Q: What does r²SCAN+rVV10 give for C13H10BrClN2PdS (space group P-1, #2)?
A: The formation energy per atom is 0.02 eV/atom.